Within r²SCAN+rVV10 with HSE06 band edges, I4/mcm SrS2(100) on Cmc21 K2S3(110) is found to have a barrier height for holes going from SrS<sub>2</sub> to K<sub>2</sub>S<sub>3</sub> of 0.539 eV and a barrier height for electrons going from K<sub>2</sub>S<sub>3</sub> to SrS<sub>2</sub> of 0.547 eV.
a SiO<sub>2</sub> (001) [P4<sub>1</sub>2<sub>1</sub>2]/cubic HfO<sub>2</sub> (110) heterostructure, coincidence cell 3 was studied in r²SCAN+rVV10 with HSE06 band edges, where its barrier height for holes going from SiO<sub>2</sub> to HfO<sub>2</sub> equals -1.09 eV and its barrier height for electrons going from HfO<sub>2</sub> to SiO<sub>2</sub> equals 1.03 eV.
Within r²SCAN+rVV10 with HSE06 band edges, Cmm2 V2MoO8(010) on I41/amd TiO2(112) is found to have a barrier height for holes going from V<sub>2</sub>MoO<sub>8</sub> to TiO<sub>2</sub> of 0.572 eV and a barrier height for electrons going from TiO<sub>2</sub> to V<sub>2</sub>MoO<sub>8</sub> of -1.07 eV.
a tetragonal Cu<sub>2</sub>CdSnS<sub>4</sub> (001)/cubic Si (110) heterostructure, coincidence cell 2 was studied in r²SCAN+rVV10 with HSE06 band edges, where its barrier height for holes going from Cu<sub>2</sub>CdSnS<sub>4</sub> to Si equals -0.0337 eV and its barrier height for electrons going from Si to Cu<sub>2</sub>CdSnS<sub>4</sub> equals -0.0794 eV.